Calculated properties

crystal & functional & remark & result \\
\hline
F-43m BN(100) on C2/c BiVO4(010) & r2SCAN+rVV10 with HSE06 band edges & - & band offset VBM(BN) − VBM(BiVO₄) 0.228 eV; band offset CBM(BN) − CBM(BiVO₄) 2.88 eV \\
MnF₂ (101) (P4₂/mnm)/SnO₂ (101) (P4₂/mnm) heterojunction, fit 3 & r2SCAN+rVV10 with HSE06 band edges & - & band offset VBM(MnF₂) − VBM(SnO₂) 0.940 eV; band offset CBM(MnF₂) − CBM(SnO₂) 2.90 eV \\
I41/a ZrGeO4(112) on R-3m RbDyO2(0001) & r2SCAN+rVV10 with HSE06 band edges & 4f levels left out & band offset VBM(ZrGeO₄) − VBM(RbDyO₂) -4.22 eV; band offset CBM(ZrGeO₄) − CBM(RbDyO₂) -3.43 eV \\
Mg₂SiO₄ (100) (Pnma)/CdS (101̄0) (P6₃mc) heterojunction & r2SCAN+rVV10 with HSE06 band edges & - & band offset VBM(Mg₂SiO₄) − VBM(CdS) -1.34 eV; band offset CBM(Mg₂SiO₄) − CBM(CdS) 3.25 eV \\
TiO₂ (100) (P4₂/mnm)/Sr₄P₂O (001) (I4/mmm) heterojunction, fit 3 & r2SCAN+rVV10 with HSE06 band edges & - & band offset VBM(TiO₂) − VBM(Sr₄P₂O) -2.66 eV; band offset CBM(TiO₂) − CBM(Sr₄P₂O) -1.19 eV \\
CaGeN₂ (001) (I4̄2d)/SrTiO₃ (100) (Pm3̄m) heterojunction & r2SCAN+rVV10 with HSE06 band edges & - & band offset VBM(CaGeN₂) − VBM(SrTiO₃) 1.83 eV; band offset CBM(CaGeN₂) − CBM(SrTiO₃) 2.50 eV \\
Fm-3m MgO(100) on Cmc21 Cs2Se3(010) & r2SCAN+rVV10 with HSE06 band edges & - & band offset VBM(MgO) − VBM(Cs₂Se₃) -1.46 eV; band offset CBM(MgO) − CBM(Cs₂Se₃) 3.60 eV \\
ScNbO₄ (110) (P2/c)/InGaAs₂ (100) (P4̄m2) [zincblende (110)] heterojunction, fit 2 & r2SCAN+rVV10 with HSE06 band edges & - & band offset VBM(ScNbO₄) − VBM(InGaAs₂) -3.63 eV; band offset CBM(ScNbO₄) − CBM(InGaAs₂) 0.946 eV \\
Fm-3m CaSe(100) on Fm-3m Xe(100) & r2SCAN+rVV10 with HSE06 band edges & - & band offset VBM(CaSe) − VBM(Xe) 3.43 eV; band offset CBM(CaSe) − CBM(Xe) -0.698 eV \\
Ge (110) (Fd3̄m)/B (112̄0) (R3̄m) heterojunction & r2SCAN+rVV10 with HSE06 band edges & - & band offset VBM(Ge) − VBM(B) -0.0467 eV; band offset CBM(Ge) − CBM(B) -1.43 eV \\
CaO₂ (001) (I4/mmm)/CaO (100) (Fm3̄m) heterojunction, fit 2 & r2SCAN+rVV10 with HSE06 band edges & - & band offset VBM(CaO₂) − VBM(CaO) -0.791 eV; band offset CBM(CaO₂) − CBM(CaO) -0.993 eV \\
GdScO₃ (001) (Pnma)/Ba₂NF (101̄4) (R3̄m) heterojunction & r2SCAN+rVV10 with HSE06 band edges & 4f levels left out & band offset VBM(GdScO₃) − VBM(Ba₂NF) -1.84 eV; band offset CBM(GdScO₃) − CBM(Ba₂NF) 2.61 eV \\
InSb (100) (F4̄3m)/TaON (111̄) (P2₁/c) heterojunction & r2SCAN+rVV10 with HSE06 band edges & - & band offset VBM(InSb) − VBM(TaON) 3.04 eV; band offset CBM(InSb) − CBM(TaON) 0.0501 eV \\
LiF (100) (Fm3̄m)/BaSrTi₂O₆ (110) (I4mm) [perovskite (100)] heterojunction & r2SCAN+rVV10 with HSE06 band edges & - & band offset VBM(LiF) − VBM(BaSrTi₂O₆) -2.64 eV; band offset CBM(LiF) − CBM(BaSrTi₂O₆) 5.91 eV \\
SiO₂ (011̄1) (P3₂21)/Ca₄Bi₂O (001) (I4/mmm) heterojunction & r2SCAN+rVV10 with HSE06 band edges & - & band offset VBM(SiO₂) − VBM(Ca₄Bi₂O) -5.56 eV; band offset CBM(SiO₂) − CBM(Ca₄Bi₂O) 1.38 eV \\
AlAs (110) (F4̄3m)/PbZrO₃ (001) (Pbam) heterojunction & r2SCAN+rVV10 with HSE06 band edges & - & band offset VBM(AlAs) − VBM(PbZrO₃) 2.40 eV; band offset CBM(AlAs) − CBM(PbZrO₃) 0.850 eV \\
HfSiO₄ (101) (I4₁/amd)/MgSe₂ (110) (Pa3̄) heterojunction & r2SCAN+rVV10 with HSE06 band edges & - & band offset VBM(HfSiO₄) − VBM(MgSe₂) -3.98 eV; band offset CBM(HfSiO₄) − CBM(MgSe₂) 0.640 eV \\
La₂Hf₂O₇ (110) (Fd3̄m)/GeTe (112̄0) (R3m) heterojunction & r2SCAN+rVV10 with HSE06 band edges & - & band offset VBM(La₂Hf₂O₇) − VBM(GeTe) -3.13 eV; band offset CBM(La₂Hf₂O₇) − CBM(GeTe) 2.07 eV \\
SrTiO₃ (100) (Pm3̄m)/Ge (110) (Fd3̄m) heterojunction, fit 3 & r2SCAN+rVV10 with HSE06 band edges & - & band offset VBM(SrTiO₃) − VBM(Ge) -3.25 eV; band offset CBM(SrTiO₃) − CBM(Ge) -0.585 eV \\
MoS₂ (0001) (R3m)/PdF₄ (100) (Fdd2) heterojunction & r2SCAN+rVV10 with HSE06 band edges & - & band offset VBM(MoS₂) − VBM(PdF₄) 1.94 eV; band offset CBM(MoS₂) − CBM(PdF₄) 0.400 eV \\
CaGeN₂ (001) (I4̄2d)/ZnGeP₂ (100) (I4̄2d) heterojunction & r2SCAN+rVV10 with HSE06 band edges & - & band offset VBM(CaGeN₂) − VBM(ZnGeP₂) -1.30 eV; band offset CBM(CaGeN₂) − CBM(ZnGeP₂) 0.846 eV \\
CuI (100) (F4̄3m)/BaZnOS (010) (Cmcm) heterojunction & r2SCAN+rVV10 with HSE06 band edges & - & band offset VBM(CuI) − VBM(BaZnOS) 1.79 eV; band offset CBM(CuI) − CBM(BaZnOS) 0.964 eV \\
Pnma LaAsTe(001) on Fd-3m MgAl2O4(100) & r2SCAN+rVV10 with HSE06 band edges & - & band offset VBM(LaAsTe) − VBM(MgAl₂O₄) 4.83 eV; band offset CBM(LaAsTe) − CBM(MgAl₂O₄) -1.98 eV \\
P (010) (Cmce)/Rb₂PtC₂ (101̄0) (P3̄m1) heterojunction & r2SCAN+rVV10 with HSE06 band edges & - & band offset VBM(P) − VBM(Rb₂PtC₂) 0.00887 eV; band offset CBM(P) − CBM(Rb₂PtC₂) -1.09 eV \\